First-principles data

According to HSE06 hybrid DFT, Al on Zn's site next to Li on Zn's site in InGaZnO4 (space group P2/m) (Ga and Zn ordered in rows, charge +1, spin 1/2, about C1 symmetry, nucleus: O with 2 Ga at 1.85 to 2.12 Å and 2 Zn at 2.06 to 2.08 Å, 2.6 Å from the atom with the most spin) has an atomic p spin population ρp (PAW sphere) of 0.068 electrons.

At the r2SCAN+rVV10 level, a shorted capacitor of polar (Pca21) Hf0.5Zr0.5O2 (001) between Ti-ended TiN(111) electrodes (8 cation planes thick, ordered alloy, rock-salt TiN strained to fit the film, abrupt single-domain model, polarization counted from cubic fluorite, with 1/2 H added for each outermost cation at its top interface, polarized toward the top interface, planes counted from the interface that the polarization points away from) (remark: not checked against measurements) shows an avg. cation Bader charge, cation plane no. 7 of 2.66 e and an avg. cation Bader charge, cation plane no. 8 of 2.13 e.

According to PBEsol with a finer k-mesh on r2SCAN+rVV10 geometries, a shorted capacitor of monoclinic (P21/c) HfO2 (001) between O-ended RuO2(100) electrodes (8 cation planes thick, clamped to the polar phase's lattice, twofold axis a along the polar phase's long axis, rutile RuO2 strained to fit the film, single domain) (remark: the same calculation in HSE06 missed its lab check; an electrode reconstructed; an interface reacted) has an interfacial EC − EF (top and bottom average) of 2.59 eV and a hole injection barrier averaged over the top and bottom electrodes of 1.46 eV.

According to RPBE//rev-vdW-DF2, the reaction SiH2Cl2* → SiH2Cl* + Cl* on Si-terminated TaSi2(10-12) precovered with 3.9 N(CH3)2 per nm² (simulation cell of 1.53 nm² in the surface plane) (remark: the layer rearranges into a higher form than its reference, and a lower one may exist; it binds differently on the clean surface; further bonds break past the saddle) has a coverage-induced shift of the transition-state energy from its clean-surface value, both relative to the gas phase of 1.64 eV.

According to r2SCAN+rVV10//rev-vdW-DF2, Ti(CH3)Cl3 adsorbed on Al-terminated γ-TiAl(110) precovered with 17.5 Al per nm² (simulation cell of 1.37 nm² in the surface plane) (remark: the same calculation in rev-vdW-DF2 missed its lab check on clean surfaces; the slab's lower magnetic state isn't used; it binds differently on the clean surface) has an adsorption energy difference from the bare surface (positive if weaker) of 2.11 eV.

At the DD-PBE0 on HSE06 geometries level, a vanadium-for-silicon substitution complexed with a scandium-for-silicon substitution in 4H-SiC (4H polytype, charge +1, spin 1/2, on the quasi-cubic site of Si and the quasi-cubic site of Si, about C1 symmetry, nucleus: Si with 4 C at 1.86 to 1.88 Å, 1.86 Å from the atom with the most spin) shows an integrated spin magnetization in the atom's Voronoi volume of 0.003 electrons.

According to HSE06 ΔSCF on r2SCAN geometries, a Zn atom (neighbours O at 1.91, 1.95 and 2.02 Å; H at 1.78 Å; nearest metal Zn at 2.95 Å; 1.78 Å from the defect) at an O vacancy holding two H (charge 0; as two H on metals; the missing O was bonded to 4 Zn; nearest metals Zn at 1.6 Å, Zn at 2.1 Å, Zn at 2.1 Å, Zn at 2.7 Å and Zn at 3.5 Å) in amorphous Ga-Zn oxide (Ga:Zn = 1:5) (remark: not checked against measurements; a learned potential made the glass; includes a lasting rearrangement of the glass) has a Zn 2p core-level shift (CLS) from the mean Zn binding energy in the pristine film of 0.30 eV.

According to HSE06 hybrid DFT, interstitial H near the interface of Si3N4 on GaN(1-100) (1.3 Å into the amorphous Si3N4 from interface 2, bonded to 1 N at charge +1, bonded to 1 Si at charge -1) (remark: one site in one model; one charge is only metastable; its depth differs with its charge; this method missed its lab check; includes rebonding) has a configuration coordinate displacement ΔQ for the +1/-1 transition of 5.7 amu^½ Å.

At the CCSD(T)//ωB97X-D3(BJ) level, the gas-phase dissociation GaMe2(tBu) → GaMe2 + tBu (remark: not checked against measurements) shows a BDE at 0 K of 2.86 eV.

At the binary-encounter-Bethe (BEB) theory on G0W0 levels//ωB97X-D3(BJ) level, gaseous AlMe2(AsH3) (name: (arsine)dimethylaluminium) (remark: not checked against measurements) shows a total electron-impact ionization cross section at 50 eV of 16.2 Å², a total electron-impact ionization cross section at 70 eV of 16.2 Å², a total electron-impact ionization cross section at 100 eV of 15.0 Å², a total electron-impact ionization cross section at 200 eV of 11.1 Å², a total electron-impact ionization cross section at 500 eV of 6.20 Å² and a total electron-impact ionization cross section at 1000 eV of 3.67 Å².

At the r2SCAN meta-GGA level, Tb-doped tetragonal (P42/nmc) ZrO2 with Tb on 18.8% of cation sites and compensating vacancies on 4.69% of O sites (unstressed, disorder represented by a single Zr26Tb6O61 quasirandom cell) (remark: not checked against measurements; the tetragonal cell is distorted, and is tetragonal only on average; nearer to cubic than to tetragonal) shows a mean electronic dielectric constant of 4.87.

According to DLPNO-CCSD(T)/CBS//B3LYP-D4 plus ωB97M-V/SMD solvation, the oxidation of the Si-Si bond in the silicon cluster model SiH2F-SiH3 by aqueous H2O2/HF (extra explicit H2O: 3, etchant: 1 M and preassociated, oxidation: single-step) (remark: this method missed its lab check) has a Δ‡G at 25 °C (greatest increase from the reactants or any preceding local minimum) of 82.1 kJ mol⁻¹ and a log₁₀(k_TST/s⁻¹) per bond (25 °C, [preassociated etchant] = 1 M) of -1.6.

At the HSE06 on r2SCAN geometries level, a Ga atom (bonded to 4 O; 3.16 Å from the defect) at interstitial H (charge -1; as H on metal; nearest metals In at 1.9 Å, In at 2.0 Å, Ga at 3.2 Å, Ga at 3.2 Å and In at 3.5 Å) in amorphous ternary oxide containing indium and gallium in a mole ratio of 1 to 2 (remark: such values missed their lab check; a learned potential made the glass; usually not the lowest form at this charge; includes a lasting rearrangement of the glass; the sign means little, as η is near 1) shows a ⁷¹Ga quadrupolar coupling constant C_Q of -14.2 MHz.

According to ωB97X-D3(BJ), the bimolecular gas-phase exchange SnH2Cl2 + AlH3 → SnH3Cl + AlH2Cl has a length of the newly formed Sn–H bond in the first product of 1.70 Å, a Mayer bond order (MBO) of the newly formed Sn–H bond in the first product of 0.94, a Hirshfeld charge of Sn in the first product of 0.45 e, a d(Al–Cl) of the new bond in the second product of 2.10 Å, a Mayer bond order of the new Al-Cl bond in the second product of 1.18 and a charge on the aluminum centre in the second product by Hirshfeld partitioning of 0.52 e.

At the LAK on r2SCAN geometries level, an O atom (bonded to 2 Ga and 2 Zn at 1.88 to 2.24 Å) in amorphous Ga-Zn oxide (Ga:Zn = 2:1) (defect-free, quenched sample 6) (remark: such values missed their lab check; a learned potential made the glass) shows a ¹⁷O C_Q of -2.70 MHz.

At the HSE06 hybrid DFT level, vacant O site near the boundary between non-crystalline La2O3 and non-crystalline SiO2 (3.1 Å from interface 1 on the amorphous La2O3 side) (remark: one site in one model; one charge is only metastable; the glass itself may hold the carrier; this method missed its lab check) shows a -1/-2 trap level above the valence band edge of amorphous La2O3 of 4.78 eV.